Computed values

crystal & symmetry & case & method & remark & work function Φ [eV] \\
\hline
Ni2P3Ti4 & Amm2, no. 38 & (010) surface plane, 16.1 Å thin film & r²SCAN+rVV10 & doubtful: the smearing may have much effect on the result & 3.74 \\
FeNi4Pt3 & Immm, no. 71 & (010) surface plane, 7.5 Å thin film & r²SCAN+rVV10 & - & 5.14 \\
HfMgZn2 & Fm-3m, no. 225 & (110) surface plane, 4.6 Å thin film & SOGGA & - & 3.81 \\
Al2BaZn & R-3m, no. 166 & (11-20) surface plane, 8.6 Å thin film & HSE06 & - & 3.32 \\
HfAu5 & C2/m & (100) surface, 17.6 Å film & BEEF-vdW & - & 5.13 \\
Rh2NiAl & Fm-3m & (110) surface, 4.2 Å film & r²SCAN+SOC & - & 4.76 \\
Co2CuTi3 & P-3m1, no. 164 & (11-20) surface plane, 8.4 Å thin film & PBEsol & - & 4.04 \\
ThCr2Si2-type Co2Si2Sr & - & (100) surface plane, 5.8 Å thin film & mBEEF & - & 3.75 \\